First-principles data

| Crystal | Space group | System | Theory | Remark | Result |
|---|---|---|---|---|---|
| O vacancy near the interface of Hf$_{0.5}$Zr$_{0.5}$O$_2$/SiO$_2$ on the (001) surface of Si | - | 0.1 Å into the amorphous SiO2 from interface 1, the upper (001) face of Si against SiO2, at a site bonded to 2 Si, Fermi level at the VBM of Si, against O2 molecules | HSE06 | one site in one model; not checked against measurements | E^f (q = 0) 4.45 eV |
| FeSi-type ruthenium monosilicide | P2$_1$3 | interstitial W (W$_\text{i}$), Δμ$_i$ = 0 for all elements, relative to the elemental phases | rev-vdW-DF2 with HSE06 band edges | an unsure finite-size correction; a lower state may be missing; not checked against measurements | formation energy with the Fermi level at midgap 7.17 eV; energetically most favorable charge state, Fermi level halfway between VBM and CBM 2 e |
| elementary step CHNH* → CH* + NH* on Si-terminated PtSi(011) (b < a < c setting) | - | - | r²SCAN+rVV10//rev-vdW-DF2 | the same calculation in rev-vdW-DF2 missed its lab check | E$_a$ from the adsorbed reactant 2.26 eV |
| the reaction cyclo[C(CH(CH2)2)CCHC(CH3)(O)CCH]* → cyclo[C(CH(CH)(CH2))CCHC(CH3)(O)CCH]* + H* on Ru(10-15) | - | - | rev-vdW-DF2 | this method missed its lab check | E$_a$ from the adsorbed reactant 0.47 eV |
| *CH$_3$NH$_2$ → *CH$_3$ + *NH$_2$ on the Si-terminated (112) facet of tetragonal-phase MoSi$_2$ | - | - | harmonic transition-state theory on RPBE//rev-vdW-DF2 | - | log10 of the forward rate constant in s⁻¹ at 200 °C -4.5; log10 of the forward rate constant in s⁻¹ at 300 °C -1.4; log10 of the forward rate constant in s⁻¹ at 400 °C 0.7; base-10 logarithm of the per-site reverse rate constant in s⁻¹ at 300 °C and unit coverages -14.2; reactive sticking coefficient at 300 °C (log10) -12.4 |
| 2-atom Mo nanocluster on the (101) face of α-cristobalite SiO$_2$ carrying 2.4 Me3SiO groups/nm² and 2.4 OH groups/nm² | - | unreacted on the surface | PBEsol | the same calculation in r2SCAN+rVV10 missed its lab check; an atom lies within the surface; may include a change of the surface itself; rests on an intact structure that is metastable against reacting with the surface | energy of the heaped or upright form less the flat-lying form -0.19 eV |
| ordered Hf$_{0.5}$Zr$_{0.5}$O$_2$ | P2$_1$ | La substituting for Zr (La$_\text{Zr}$), atomically ordered alloy | DD-RSH-CAM | this method missed its lab check | minimum stable charge state -1 e |
| wurtzite gallium(III) nitride | P6$_3$mc | Ga antisite on the N site (Ga$_\text{N}$), charge +1, spin 3/2, about C3v symmetry, nucleus: Ga with 4 N at 1.96 to 1.97 Å, 3.27 Å from the atom with the most spin | HSE06 | - | nuclear quadrupole coupling constant (NQCC) of gallium-69 1.03 MHz; nuclear quadrupole coupling asymmetry η 0.00; integrated spin magnetization in the atom's Voronoi volume 0.004 electrons; local s-channel spin population (PAW-sphere projection) -0.002 electrons; N$_p$↑ − N$_p$↓ in the atom's PAW sphere -0.003 electrons; d-projected spin magnetization within the atom's PAW sphere 0.001 electrons |